Ni2Si in Pmmn, (010) surface, 7.5 Å film by r2SCAN => work function φ 5.01 eV; vs lab value: Ni2Si (Pnma): work function = 4.94 eV
Ir2Al3 in P-3m1, neutral Al-on-Ir antisite, 45-atom cell, Al-rich by PBEsol => energy of formation -1.19 eV
La2Ni2GeSi in P4mm, neutral vacant Ni site, 24 atoms/cell by r2SCAN => electronic density of states near the Fermi level (within about 0.4 eV) 0.793 states/eV per atom
Hf4NiSi in P4/mcc, (101)-oriented surface, 8.0 Å thick film by HSE06 => electronic density of states near the Fermi level (within about 0.2 eV) 0.648 states/eV per atom
MgGa3 in Pm-3m, Pb on the Ga site, 1 out of 24 by HSE06 (remark: doubtful: the cells may differ in a second way, such as a distortion that only some of them made, so their differences needn't come from the stated change) => ΔE_sub 0.34 eV
Ca6IrAg5 in Cmmm by r2SCAN => formation energy -0.29 eV atom⁻¹
Li2CdSiS4 in I-4 by HISS (remark: doubtful) => hole effective mass (harmonic mean over directions) 1.448 m0
SrLaAg2Ge2 in P-3m1 by PET-OMAD-S (machine-learned potential) (remark: doubtful: it relaxed to a cell whose proportions differ from the given one's by over 8%) => C44 27.91 GPa, Poisson's ratio ν_H in the Hill approximation 0.260, longitudinal acoustic velocity (polycrystalline average) 3.853 km/s, isotropic aggregate V_S 2.195 km/s, Debye temperature Θ_D from the average sound velocity 252.9 K
RuGa in P4/mmm, neutral vacant Ru site, 32-atom supercell at -1.5% equibiaxial strain parallel to (001), Ga-rich growth conditions by PET-MAD-S 1.6 (machine-learned potential) => energy of formation -0.07 eV
Ti3Pt3Ge2Si in Imm2 by r2SCAN => formation energy -1.01 eV atom⁻¹
Mn2Pd3Au6 in C2/m by PET-OMat-S (machine-learned potential) => average volume per atom 16.6 Å³/atom
Ba2IrAuGe in P4/nmm, (110)-oriented surface, 4.3 Å thick film by LDA (remark: doubtful) => work function φ 2.50 eV
Sr3Au2In7 in C2/m, (100)-oriented surface, 5.0 Å thick film by r2SCAN+rVV10 => E_surf 0.77 J m⁻²
AgInSe2 (silver indium selenide) in R-3m, (11-20)-oriented surface, 5.9 Å thick film by PBEsol => work function φ 4.81 eV
Ag3Cu in P4/nmm, Cd on the Ag site (site 3 of 3), 1 out of 24 by r2SCAN => ΔE_sub -0.22 eV
Hf3Sn2Se5Te5 in P1, neutral vacant Hf site (site 3 of 3), 30-atom supercell, elemental reference states by r2SCAN+D3(BJ) (remark: doubtful: the cell, or its vacuum, may be too small for this result) => energy of formation 4.87 eV
Mg4CdZnO6 in C2/m, neutral vacant Mg site (site 1 of 2), 24 atoms/cell by DD-PBE0 (remark: doubtful: a hybrid seldom loses a moment, so this one has probably kept a false state from its start) => calculated widest DOS gap near the Fermi level E_F 3.005 eV, total spin moment per cell 0.000 μB, maximum site-projected spin moment 0.579 μB
CuAgAl2S2Te2 in P1 by WC => formation energy -0.52 eV atom⁻¹
PtAgCu3 in I4mm, neutral Pt-on-Cu antisite (next to 9 Cu and 4 Pt), 25-atom supercell, elemental reference states by r2SCAN => energy of formation -0.01 eV
ScZr4N5 in I4/m, (110)-oriented surface, 20.3 Å thick film by r2SCAN => E_surf 2.34 J m⁻²
UPb2TeO8 in P2_1/c, neutral vacant O site (site 4 of 4), 24-atom supercell, elemental reference states by SevenNet-l3i5 (machine-learned potential) => energy of formation 1.39 eV
stannite Cu2HgSiTe4 in I-42m, (100) surface, 12.2 Å film by HSE12 => CBM depth below vacuum 4.62 eV
Cs4Cl3F in Pm-3m by PBEsol => ε_∞ (isotropic average) 2.451, orientationally averaged refractive index in the long-wavelength limit 1.565, signed birefringence (n_ε − n_ω) 0.000
ThOI2 in R3m, neutral vacant I site (site 2 of 2), 28 atoms/cell by LDA (remark: doubtful) => total spin moment per cell 0.249 μB, maximum site-projected spin moment 0.017 μB